Calculated properties

BEEF-vdW run on C2OZr3(0 1 0) in C2/m, thickness t = 14.7 Å (remark: doubtful: it includes the strain energy of another functional's geometry) finished: surface energy σ = 2.24 J/m2
HSE06 run on Al6CuRh5(0 0 1) in Immm, thickness t = 6.4 Å (remark: doubtful: it includes the strain energy of another functional's geometry) finished: surface energy σ = 1.77 J/m2